First-principles data

regular Zn-O bonding site near the all-amorphous interface of SiO2 on InGaZnO4 (0.6 Å into the amorphous SiO2 from interface 1, total charge 0, reaction: Zn-O + HCl → Zn-Cl + H-O) was studied in HSE06 hybrid DFT (remark: one path at one site in one model; not checked against measurements), where its initial-state energy on the reaction path, measured from the bare neutral site and isolated HCl equals 0.14 eV, its energy of the transition state with respect to the neutral site plus free HCl equals 2.70 eV and its final-state energy relative to the isolated neutral site and gas-phase HCl equals 2.36 eV.
free-standing monolayer 1T-SnS2 with two S vacancies, one in each face and as close as they can be (46-atom supercell of the sheet) was studied in r2SCAN+rVV10, where its E_HOMO − E_vac equals -6.17 eV and its lowest unoccupied molecular orbital (LUMO) energy with respect to vacuum equals -5.03 eV.
the ionizing electron–GeF3(NH2) collision producing GeF3 + NH2⁺ + 2e in the gas phase was studied in ωB97M-V//ωB97X-D3(BJ) (remark: not checked against measurements), where its 0 K thermochemical limit for the reaction equals 14.93 eV.
The reaction N-H* + N-SiH(NMe2)2* → (N)2SiH(NMe2)* + HNMe2 (later ligand exchange; following N-H* + SiH(NMe2)3 → N-SiH(NMe2)2* + HNMe2; the grafted Si is bonded to one NH of the surface) on β-Si3N4(0001) surface with 6.0 NH2/nm² and 6.0 NH/nm² (in-plane supercell area 1.50 nm²) was studied in rev-vdW-DF2//r2SCAN+rVV10 (remark: not checked against measurements; may be largely strain), where its reaction energy to the separated products equals 1.29 eV, its reaction energy to the adsorbed products, before desorption equals 1.03 eV and its ΔE_des of the gaseous product equals 0.26 eV.
Within a collision-limit estimate on r2SCAN-D4//PBE0-D3(BJ), the gas-phase reaction Sb(iPr)3 → Sb(iPr)2 + iPr (remark: not checked against measurements) is found to have a log10(k∞,max/s⁻¹) at 200 °C of -0.6, a log10(k∞,max/s⁻¹) at 300 °C of 3.0 and a log10(k∞,max/s⁻¹) at 400 °C of 5.5.
the reaction SiI2OC(CH3)(CHC(CH3)(O))* → SiIOC(CH3)(CHC(CH3)(O))* + I* on Ni/Si-terminated NiSi(111) was studied in harmonic transition-state theory on RPBE//rev-vdW-DF2 (remark: no saddle was found on the path), where its log₁₀ of the forward rate constant kf (s⁻¹) at 200 °C equals 11.7, its log₁₀ of the forward rate constant kf (s⁻¹) at 300 °C equals 12.2, its log₁₀ of the forward rate constant kf (s⁻¹) at 400 °C equals 12.5 and its log10 of the backward rate constant in site⁻¹ s⁻¹ at 300 °C and unit coverages equals 8.7.
an additional H atom in a-TaN (in one cell, at the most stable site, with nearby atoms Ta 1.86, Ta 1.92, N 2.23 Å away, without zero-point energy) was studied in RPBE on rescaled r2SCAN geometries (remark: not checked against measurements; a learned potential made the glass), where its solution energy per atom at the most stable site relative to H2 gas equals -0.09 eV.
Off-center S on the Co site in CoSi (cobalt monosilicide) in P2_13 was studied in DFT (PBEsol) (remark: not checked against measurements), where its formation energy relative to the most stable S site in the extreme Co-rich limit, where a native defect has zero formation energy equals 4.87 eV, its formation energy relative to the most stable S site in the extreme Si-rich limit, where a native defect has zero formation energy equals 0.80 eV and its relative formation energy of S (most stable site = 0) at chemical potentials midway between the two limits equals 2.83 eV.
Within r2SCAN-D4//ωB97X-D3(BJ), the gas-phase dissociative ionization e⁻ + MoOCl(OEt) → MoOCl⁺ + OEt + 2 e⁻ (remark: not checked against measurements; a structure keeps a stray imaginary mode) is found to have a 0 K thermochemical limit for the reaction of 12.38 eV.
Within r2SCAN+rVV10, tetragonal (P4mm) BaTiO3(001) sandwiched between short-circuited Pd(001) electrodes (17 cation planes thick, ending in BaO, fcc Pd strained to fit the film, abrupt single-domain model) (remark: not checked against measurements) is found to have a principal strain ε_min of the electrode constrained to the film lattice (negative if compressive) of 1.7 % and a principal strain ε_max of the electrode constrained to the film lattice (negative if compressive) of 1.7 %.
Within a mean-field microkinetic model on r2SCAN+rVV10//rev-vdW-DF2 (worse than guessing on published processes), thermal ALD, film: Mo3Si, starting surface: Mo3Si(110), Si-terminated, pulse sequence: MoI4, SiH4, H2 (doses: 10 Pa for 2 s then 100 Pa for 10 s then 100 Pa for 10 s, with 5 s purges) (remark: this model missed its lab check; growth from the precursor alone may be false; some by-products' volatility is assumed; no growth of Mo3Si; that may be false, as this functional puts deposition too far uphill) is found to have a net Mo deposition per ALD cycle at 100 °C of 0.060 atoms/nm² and a net Si deposition per ALD cycle at 100 °C of 0.12 atoms/nm².
hcp Ru (10-12)[1-210] symmetric tilt grain boundary containing Cu (solute at the Ru site with the most free volume, 1 atom per 0.69 nm²) was studied in r2SCAN meta-GGA (remark: this method missed its lab check), where its impurity segregation energy with respect to the substitutional position in bulk Ru (negative = attractive) equals -0.13 eV.
An O atom (bonded to 1 In and 2 Ga at 1.84 to 2.18 Å) in amorphous In-Ga-Zn oxide (In:Ga:Zn = 3:1:2) (defect-free, quenched sample 3) was studied in LAK on r2SCAN geometries (remark: such values missed their lab check; a learned potential made the glass), where its C_Q (e²qQ/h) of ¹⁷O equals 4.69 MHz.
Within r2SCAN-D4//ωB97X-D3(BJ), the gas-phase dissociative ionization e⁻ + Ti(SiH3)(OMe)3 → Ti(OMe)3⁺ + SiH3 + 2 e⁻ (remark: not checked against measurements) is found to have a 0 K thermochemical limit for the reaction of 8.50 eV.
Within r2SCAN meta-GGA, a defect pair of interstitial N and interstitial N in wurtzite aluminium nitride (q = +2) (remark: such values missed their lab check, which had only other elements) is found to have an initial-state Al 2p core-level binding energy shift relative to the pristine crystal for an atom 2.0 Å from the defect center of 1.42 eV, an initial-state Al 2p core-level binding energy shift relative to the pristine crystal for an atom 2.3 Å from the defect center of 1.25 eV, an initial-state Al 2p core-level binding-energy shift relative to the perfect crystal, averaged over 2 atoms 2.7 Å from the defect center of 1.12 eV, an initial-state Al 2p core-level binding-energy shift relative to the perfect crystal, averaged over 2 atoms 3.1 Å from the defect center of 1.04 eV and an initial-state Al 2p core-level binding energy shift relative to the pristine crystal for an atom 3.4 Å from the defect center of 1.22 eV.
A surface Ru atom (bonded to 6 Al and 4 Ru, and to Br of the adsorbate; 0.1 Å above the adsorbate-free surface's top heavy atom; one of 2 alike) beside reacted HBr (split into Br (on Al and Ru) and H (on Ru)) on bare RuAl(110) (coverage 1.00 per nm²) was studied in r2SCAN+rVV10 (remark: other products may be lower), where its shortest Ru–Al bond length equals 2.55 angstrom, its longest Ru-Al bond distance equals 2.64 angstrom, its smallest bonded Ru–Ru distance equals 2.96 angstrom, its Ru-Ru bond length (max) equals 3.04 angstrom and its length of the Ru-Br bond to the adsorbed species equals 2.58 angstrom.
Within ωB97M-V/SMD//B3LYP-D4 with no outer waters, aqueous [RuF2(OH)3(H2O)]⁻ (octahedral, triplet) is found to have a q_IAO(Ru) of 1.73 e, an IAO atomic charge averaged over the F ligands of -0.70 e, a mean IAO charge of the hydroxo ligands of -0.50 e, an IAO fragment charge of coordinated H2O of 0.16 e, an IAO charge on the most positive H of 0.439 e and an unpaired spin population on the Ru atom of 1.65.
a pair of neutral Ar and Ni atoms in vacuum (ΔE = E_pair − ΣE_atom, lowest electronic state identified) was studied in scalar-relativistic r2SCAN (remark: not checked against measurements), where its V(r = 0.2 Å) equals 9516.8 eV, its V(r = 0.25 Å) equals 5929.1 eV, its V(r = 0.3 Å) equals 3830.1 eV, its V(r = 0.35 Å) equals 2564.4 eV, its V(r = 0.4 Å) equals 1788.2 eV and its V(r = 0.45 Å) equals 1296.6 eV.
Within HSE06//r2SCAN+rVV10, amorphous HfO2 with 6.7 OH per nm² (1.20 nm² cell) (remark: one patch of a glass that a learned potential made) is found to have an Ev of the slab's upper half relative to E_vac of -6.37 eV and a conduction band minimum of the slab's upper half relative to vacuum of -1.06 eV.
Interstitial Cu in ceria (CeO2) in Fm-3m was studied in r2SCAN meta-GGA (remark: the spin is unsure; a lower state may be missing), where its no. of unpaired electrons for defect charge +3 equals 0.0, its no. of unpaired electrons for defect charge +2 equals 1, its no. of unpaired electrons for defect charge +1 equals 0.0 and its μ_Cu in the PAW sphere at defect charge state q = +2 equals 0.49 Bohr magnetons.
Within transition-state theory on optB88-vdW//r2SCAN+rVV10 (no better than guessing on published processes), the initial uptake of dicarbonyl(methylcyclopentadienyl)(nitrosyl)molybdenum after the inhibitor acetic acid (100 Pa; a full layer wherever it stays) on Mo(110) (bare) against a-Si3N4 terminated by NH2 at 4.3 per nm² and NH at 4.3 per nm² (gas-phase precursor at a pressure of 10 Pa) (remark: r2SCAN+rVV10 missed its lab check on sticking probabilities; first steps on ideal surfaces, not a film's selectivity; one patch of a glass that a learned potential made; the slab has a lower form; this approach missed its lab check on selectivity; uptake on Si3N4 may be too high) is found to have a base-10 logarithm of the uptake rate on Mo(110) relative to Si3N4 at 150 °C of 16.8.
Within ωB97M-V//ωB97X-D3(BJ), gaseous B2H6 (name: diborane) is found to have a H 1s contribution to the orbital from which the electron is removed in vertical ionisation of 56 %, a B 2p contribution to the orbital from which the electron is removed in vertical ionisation of 40 % and a r_rms (ionized orbital, vertical ionization) of 1.8 angstrom.
Within r2SCAN-D4//ωB97X-D3(BJ), the gas-phase dissociative ionization e⁻ + nPrOH → CH3CH2CHOH + H⁺ + 2 e⁻ (parent molecule: 1-propanol) is found to have a 0 K thermochemical limit for the reaction of 17.39 eV.
Within r2SCAN meta-GGA, an O atom (bonded to 1 In, 1 Ga and 1 Zn at 1.79 to 2.14 Å) in underdense amorphous InGaZnO4 of density 5.24 g/cm³ (non-defective cell, melt-quench realization 8) (remark: such values missed their lab check; a learned potential made the glass) is found to have a C_Q (e²qQ/h) of ¹⁷O of 4.05 MHz and an EFG asymmetry parameter η of 0.87.
Within binary-encounter-Bethe (BEB) theory on Hartree-Fock orbitals with an ωB97M-V threshold, gaseous YCl3(AsH3) (name: (arsine)trichloroyttrium) (remark: not checked against measurements; its ionization threshold is unsure; Hartree-Fock's electronic state may differ from DFT's) is found to have a peak electron-impact total ionization cross section (TICS) of 18.0 Å² and an electron energy at the ionization cross section maximum of 68 eV.
Within rev-vdW-DF2//r2SCAN+rVV10, SiMe3Cl adsorbed on bare bixbyite In2O3(111) (coverage 0.56 per nm², reacted: split into SiC3H9 (on O) and Cl (on In), 1 Si-Cl bond opened) (remark: not checked against measurements; other products may be lower) is found to have an energy of reactive adsorption from the gas phase, negative for exothermic adsorption of -2.56 eV.
the Lu adatom on Lu/Si-terminated CrB-type LuSi(001) (ideal cut) was studied in r2SCAN meta-GGA (remark: not checked against measurements; uses lower magnetic states in which it wasn't relaxed; this ideal face wouldn't be stable in equilibrium), where its Vineyard attempt frequency along [100] equals 11 THz and its magnitude of the imaginary mode frequency at the saddle point for the hop along [100] equals 0.1 THz.
MoF5* dissociation to MoF4* + F* on B/Mo(110) with 23.2 B atoms/nm² (slab cell with a surface area of 1.12 nm²) was studied in harmonic transition-state theory on rev-vdW-DF2 (remark: this method missed its lab check on clean surfaces' barriers; the saddle has no imaginary mode on a rigid slab), where its log10 of the reaction probability per gas-surface collision at 300 °C equals 0.0.
An interstitial W atom in C-type yttrium(III) oxide (using elemental reference phases for the atomic chemical potentials) was studied in HSE06 hybrid DFT (remark: a lower state may be missing; a hybrid suits this metal reservoir poorly; not checked against measurements), where its formation energy in the +1 charge state with the Fermi level at the valence band maximum equals 2.49 eV and its formation energy in the 0 charge state with the Fermi level at the valence band maximum equals 6.82 eV.
Within RPBE, the Σ33 (225)[1-10] symmetric tilt grain boundary in fcc Ag (remark: the same calculation in r2SCAN missed its lab check; a lower structure may exist; may depend on the cell's size) is found to have a γGB of 0.309 J/m^2.
H interstitial in amorphous In-Ga-O (In:Ga = 1:1) (charge state -1, H bonded to Ga (1.64 Å) and In (1.80 Å), closest O 2.31 Å away from H) was studied in r2SCAN meta-GGA (remark: a learned potential made the glass; this method's wavenumbers just missed their lab check), where its harmonic ν_max of H equals 2031 cm^-1 and its Bader net charge on hydrogen equals -0.45 e.
The reaction [C4H12NSi]* + Mo(cht)(CO)3 → [C4H12NSi]Mo(cht)(CO)2* + CO (Mo(cht)(CO)3 = tricarbonyl(cycloheptatriene)molybdenum) at a full inhibitor layer of bis(dimethylamino)dimethylsilane (bound by SiMe2(NMe2)2 + H* → SiC4H12N* + C2H7N; 1.8 per nm²), less one molecule per cell, on a-Al2O3 slab with 7.2 surface OH per nm² (in-plane cell area 1.11 nm²) was studied in ωB97M-V//r2SCAN+rVV10 (remark: not checked against measurements; from a constrained structure, not a true saddle; one patch of a glass that a learned potential made; the constraint may raise the top; the slab has a lower form), where its apparent barrier (transition state vs. separated reactants) equals 0.49 eV and its activation energy from the adsorbed state equals 1.59 eV.